Computed values

| crystal | space group | theory | logarithmic volume derivative of the magnetic moment | B [GPa] |
|---|---|---|---|---|
| LaGe | Cmcm | r²SCAN | -0.02 | 66.1 |